Cs2I6LiSb (Fm-3m), at 3 GPa by PBEsol -> cell length a 11.29 Å, mass density 5.335 g/cc, average nearest-neighbor distance 3.006 Å, shortest Cs–neighbor distance in the first coordination shell 3.993 Å, maximum distance from Cs to its first-shell neighbors 3.993 Å, relative volume variation -12.22 %
Cd5S2SeTe2 (R3m), -0.75% uniaxial strain along [0001] by HSE06 -> theoretical bandgap energy 0.89 eV
Fe2PCl (P4mm) by PBE (remark: doubtful) -> theoretical bandgap energy 0.00 eV
Al2LaO6Y (R32), +3.6% uniaxial strain along [11-20], other dimensions held by r2SCAN (remark: doubtful: two programs disagree under PBEsol) -> electron band mass 1.13 m₀
SeTeV, free-standing 2D crystal by PBEsol (remark: doubtful) -> work function 4.90 eV
Co2NiPt3 (Cmmm) by EAM (force field) -> lowest ω_opt(Γ) (< 0 if imaginary) 101.2 cm^-1
AlN (P63/mmc), at 2 GPa by GW (G0W0@PBE) -> theoretical bandgap energy 2.92 eV [lab value: AlN (2H, P63mc) at ambient pressure: band gap = 6.2 eV (direct)]
MoAl12 (Im-3), -3% uniaxial strain along [111] by PBEsol -> average volume per atom 16.2 Å^3/atom
FeSeTe (Pmn2_1), +1.5% uniaxial strain along [010] by PBEsol -> lowest ω_opt(Γ) (< 0 if imaginary) 121.5 cm^-1
BInN4Sc2 (Cm) by RPBE (remark: doubtful: this method may have relaxed the cell to another structure than the given one) -> electron band mass 0.33 m₀
Al2I2P2Zn (R3m) by rVV10 -> formation energy from the elements -0.36 eV/atom
C4Ge2Si3Sn3 (P3m1), at 20 GPa by r2SCAN -> near-Fermi-level density of states (DOS, window half-width ≈ 0.4 eV) 0.136 states/eV per atom